Calculated properties

wurtzite gallium nitride (space group P6_3mc), defect pair of Fe replacing Ga and S replacing N, charge +1, spin 5/2, about C3v symmetry, nucleus: S with 3 Ga at 2.26 Å and 1 Fe at 2.29 Å, part of the defect, 2.29 Å from the atom with the most spin by HSE (remark: the isotropic part lacks core polarization) → smallest-magnitude principal value of the ³³S hyperfine tensor 9.88 MHz, ³³S principal hyperfine coupling constant of intermediate magnitude 9.88 MHz, largest-magnitude principal value of the ³³S hyperfine tensor 16.0 MHz